Simulation summary

When KAgZnSeS (space group P-1, no. 2) is calculated with r²SCAN+D3(BJ) (remark: doubtful: it includes the strain energy of another functional's geometry), the formation energy is -0.9 eV/atom.
When Mn4HgSeTe4 (space group I-4, no. 82) is calculated with r²SCAN (remark: not the ground state), the formation energy is -0.5 eV/atom.
We ran HSE on Ba3Hg2Cd2As4 (space group P-3m1, no. 164) and found that its formation energy is -0.7 eV/atom.
We ran HSE on BaTiTa2O8 (space group C2/m, no. 12) and found that its formation energy is -3.0 eV/atom.
When KTlO2 (space group P-3m1, no. 164) is calculated with SevenNet-0 (machine-learned potential), the formation energy is -1.0 eV/atom.
We ran SevenNet-0 (machine-learned potential) on Fe2B (diiron boride) (space group C2/m, no. 12) and found that its formation energy is -0.3 eV/atom. In experiments on Fe2B (tetragonal, I4/mcm), the formation enthalpy is -71.2 kJ/mol.
We ran SOGGA11 on Zn5Si (space group P-62m, no. 189) and found that its formation energy is 0.1 eV/atom.
We ran SevenNet-0 (machine-learned potential) on Au2Al2SeS3 (space group P1, no. 1) and found that its formation energy is -0.6 eV/atom.
When CdHgSeTe (space group Pm, no. 6) is calculated with r²SCAN+SOC (remark: doubtful: it includes the strain energy of another functional's geometry), the formation energy is -0.4 eV/atom.
When TaTiZnGa (space group I-4m2, no. 119) is calculated with DFT-LDA, the formation energy is -0.3 eV/atom.
When Ag3NbS3Se (space group R3m, no. 160) is calculated with r²SCAN, the formation energy is -0.6 eV/atom.
We ran DFT-LDA on Ti3MoCu2 (space group P4/mmm) (remark: doubtful: it includes the strain energy of another functional's geometry) and found that its formation energy is -0.1 eV/atom.